DFT results

With r2SCAN, we obtain for substitutional S at the Al(001)/Ge(001) interface, on the Ge site (1.55×10¹⁴ cm⁻²) (remark: another sort of site lies lower; the reference site may not be converged; an idealized interface; this method failed its lab check) an impurity energy at the interface relative to the Ge interior of -1.60 eV.

Calculations on an interfacial Tl_Ge or Tl_Si defect in the Si0.5Ge0.5/Si(111) heterostructure (1.95×10¹⁴ cm⁻²) with r2SCAN (remark: the alloy is an ordered stand-in) yield an impurity energy at the interface relative to the Si interior of -0.20 eV, a segregation energy from bulk Si0.5Ge0.5 of 0.04 eV and a dopant energy difference (Si0.5Ge0.5 interior minus Si interior) of -0.23 eV.

Calculations on La substituting for Ti at the interface between C49-TiSi2(010) and Si0.5Ge0.5(001) (1.62×10¹⁴ cm⁻²) with r2SCAN (remark: a lone dopant may differ; an idealized interface; this method failed its lab check) yield an energy change on moving the dopant from bulk C49-TiSi2 to the interface of -3.54 eV and a Schottky barrier height change for electrons relative to the clean interface of -0.06 eV.

Calculations on manganese substituted for aluminum or gallium at the interface between AlAs and the GaAs(001) substrate (1.56×10¹⁴ cm⁻²) with HSE06 yield a segregation energy from bulk GaAs of 0.03 eV, a segregation energy from bulk AlAs of -0.09 eV and an energy of partitioning from GaAs into AlAs of 0.11 eV.

Calculations on B substituting for Si at the IrSi(001)/Si(111) interface (0.65×10¹⁴ cm⁻²) with r2SCAN (remark: another sort of site lies lower; the contact is strongly strained; an idealized interface; this method failed its lab check) yield an impurity energy at the interface relative to the Si interior of -0.48 eV and a segregation energy from bulk IrSi of -1.59 eV.

Calculations on Ga substituting for Si at the WSi2(110)/Si(111) interface (1.95×10¹⁴ cm⁻²) with r2SCAN (remark: a nearly equal site gives another shift; the contact is strongly strained; an idealized interface; this method failed its lab check) yield an impurity energy at the interface relative to the Si interior of -0.76 eV, a segregation energy from bulk WSi2 of -0.70 eV and a dopant energy difference (WSi2 interior minus Si interior) of -0.07 eV.

With HSE06, we obtain for CoSi2(111)/Si(111) interface (type B) with interstitial H (1.95×10¹⁴ cm⁻²) (remark: the contact is strongly strained; a lone dopant may differ; an idealized interface; the same calculation in r2SCAN failed its lab check) an impurity energy at the interface relative to the Si interior of -1.44 eV, a segregation energy from bulk CoSi2 of -0.44 eV and a dopant energy difference (CoSi2 interior minus Si interior) of -1.00 eV.

With r2SCAN, we obtain for Al impurity on the Si site at the interface between C54-phase TiSi2(311) and Si(111) (0.43×10¹⁴ cm⁻²) (remark: the contact is strongly strained; the reference site may not be converged; an idealized interface; this method failed its lab check) an impurity energy at the interface relative to the Si interior of -1.31 eV and an interface segregation energy relative to bulk C54-TiSi2 of -0.56 eV.

Calculations on Ni_Ti substitutional impurity at the interface between TiC(111) and 4H-SiC(0001) (3.05×10¹⁴ cm⁻²) with HSE06 (remark: a lone dopant may differ; an idealized interface; the same calculation in r2SCAN failed its lab check on Si and Ge) yield a segregation energy from bulk TiC of -2.09 eV and a Schottky barrier height change for electrons relative to the clean interface of -0.22 eV.

Calculations on H as an interstitial at the interface of β-Si3N4 on Si(111) (1.95×10¹⁴ per cm²) with HSE06 (remark: an idealized interface; this method failed its lab check) yield an impurity energy at the interface relative to the Si interior of -1.89 eV and an upward shift of the Si3N4 band edges relative to silicon caused by the dopant of -0.11 eV.

With r2SCAN, we obtain for interstitial Fe at the SiO2/4H-SiC(0001) interface (1.74×10¹⁴ cm⁻²) (remark: an idealized interface; this method failed its lab check) a difference in dopant formation energy, interface minus bulk 4H-SiC of -2.28 eV.

Calculations on C in place of Si at the interface of PdSi(001) on Si(111) (1.3×10¹⁴ per cm²) with HSE06 (remark: another sort of site lies lower; an idealized interface; the same calculation in r2SCAN failed its lab check) yield an impurity energy at the interface relative to the Si interior of -0.49 eV, a segregation energy from bulk PdSi of -2.44 eV, a dopant energy difference (PdSi interior minus Si interior) of 1.94 eV and a Schottky barrier height change for electrons relative to the clean interface of 0.00 eV.